DFT results

We ran r2SCAN with HSE06 band edges on C on O's site in Y(SeO3)F (P21/m) (site 2e at 0.08 0.25 0.48) (remark: further charges may be stable) and found that its unpaired electrons (charge +1) is 1, its unpaired electrons (charge 0) is 0.00 and its unpaired electrons (charge -2) is 0.00.
When the point defect Vac(Sr) in monoclinic strontium indium oxide Sr2In2O5 (C2/m, #12) is calculated with r2SCAN with HSE06 band edges (remark: further charges may be stable), the unpaired electrons (charge +2) is 0.00, the unpaired electrons (charge 0) is 0.00, the unpaired electrons (charge -1) is 1 and the unpaired electrons (charge -2) is 0.00.
When the point defect N(Zn) in wurtsalt ZnZrN2 is calculated with r2SCAN with HSE06 band edges, the unpaired electrons (charge +3) is 0.00, the unpaired electrons (charge -1) is 0.00, the unpaired electrons (charge -2) is 1 and the unpaired electrons (charge -3) is 0.00.
We ran r2SCAN with HSE06 band edges on the point defect F(O) in orthorhombic CaSe2O5 (Pbca, #61) (site 8c at 0.1 0.52 0.18) (remark: further charges may be stable) and found that its unpaired electrons (charge +1) is 0.00, its unpaired electrons (charge 0) is 1 and its unpaired electrons (charge -1) is 0.00.
When Sn on Cd's site in Cs2CdSn3Se8 (P212121) is calculated with r2SCAN+rVV10 with HSE06 band edges, the unpaired electrons (charge +2) is 0.00, the unpaired electrons (charge +1) is 1 and the unpaired electrons (charge 0) is 0.00.
We ran r2SCAN+rVV10 with HSE06 band edges on interstitial O in CuAsO4 (C2/m) and found that its unpaired electrons (charge +1) is 1 and its unpaired electrons (charge 0) is 0.00.
When N on O's site in MgTa2O6 (P42/mnm) (site 4f at 0.31 0.31 0) is calculated with r2SCAN with HSE06 band edges (remark: further charges may be stable), the unpaired electrons (charge 0) is 1 and the unpaired electrons (charge -1) is 0.00.
When the point defect Vac(Se) in tetragonal Li8N2Se (I41md, #109) is calculated with r2SCAN with HSE06 band edges (remark: further charges may be stable), the unpaired electrons (charge +2) is 0.00, the unpaired electrons (charge +1) is 1 and the unpaired electrons (charge 0) is 0.00.
We ran r2SCAN with HSE06 band edges on N on O's site in RbZn(HSeO3)2Cl (P2/c) (site 4g at 0.25 0.45 0.12) and found that its unpaired electrons (charge +1) is 2, its unpaired electrons (charge 0) is 1 and its unpaired electrons (charge -1) is 0.00.
When the point defect Vac(Sc) in monoclinic ordered Sc0.25Ga0.75N (Cm, #8) is calculated with r2SCAN with HSE06 band edges (remark: further charges may be stable), the unpaired electrons (charge -3) is 0.00.
When F on O's site in RbSmO2 (R-3m) is calculated with r2SCAN with HSE06 band edges (remark: further charges may be stable), the unpaired electrons (charge +1) is 0.00 and the unpaired electrons (charge 0) is 1.
When the point defect Vac(Sr) in triclinic SrZr(PO4)2 (P-1, #2) is calculated with r2SCAN with HSE06 band edges, the unpaired electrons (charge +2) is 0.00, the unpaired electrons (charge 0) is 0.00, the unpaired electrons (charge -1) is 1 and the unpaired electrons (charge -2) is 0.00.
When the point defect C(O) in orthorhombic Bi2WO6 (Pca21, #29) (site 4a at 0.23 0.27 0.85) is calculated with r2SCAN with HSE06 band edges, the unpaired electrons (charge +4) is 0.00, the unpaired electrons (charge +3) is 1, the unpaired electrons (charge +2) is 0.00, the unpaired electrons (charge 0) is 0.00 and the unpaired electrons (charge -2) is 0.00.
When the point defect Ta(Si) in sinoite (Si2ON2) is calculated with r2SCAN with HSE06 band edges, the unpaired electrons (charge +1) is 0.00, the unpaired electrons (charge 0) is 1, the unpaired electrons (charge -1) is 0.00, the unpaired electrons (charge -2) is 1 and the unpaired electrons (charge -3) is 0.00.
When the point defect Eu(Ga) in cubic ordered GaAs0.25P0.75 (P-43m, #215) is calculated with r2SCAN with HSE06 band edges, the unpaired electrons (charge 0) is 6 and the unpaired electrons (charge -1) is 7.
We ran r2SCAN with HSE06 band edges on a vanadium antisite on the Y site in orthorhombic yttrium vanadium oxide YVO4 (Cmcm, #63) (remark: further charges may be stable) and found that its unpaired electrons (charge +2) is 0.00, its unpaired electrons (charge +1) is 1, its unpaired electrons (charge 0) is 2 and its unpaired electrons (charge -1) is 3.